Calculated properties

- AuCu4Sc (F-43m, #216): TASK electronic density of states near the Fermi level (within about 0.2 eV) 0.535 states/eV per atom
- NaAuBaTeSe (P2), -2.4% uniaxial strain along [010], other dimensions held: r²SCAN average nearest-neighbour interatomic distance 2.743 Å, min. Na–1NN distance 2.996 Å, longest Na bond length in the first coordination shell 3.345 Å
- Al2LaZn3 (P6/mmm, #191): r2SCAN-L calculated Eg 0.0 eV
- BiMgO3 (R-3, #148), +1% biaxial strain in the (10-10) plane: GGA-PBEsol (remark: without LO-TO splitting) ω_max(Γ) 534 cm-1